Calculated properties

When alpha-cristobalite GeO₂ [P4₁2₁2, tetragonal] (under uniaxial strain of +1.5% in the [100] direction) is calculated with r²SCAN-L, the elastic strain energy is -0.271 meV per atom and the uniaxial stress (tension positive) is 0.544 GPa. When HfRuIrAl [F-43m] (+1% uniaxial strain along [111]) is calculated with r2SCAN, the elastic strain energy is 1.464 meV per atom and the uniaxial stress (tension positive) is 3.152 GPa.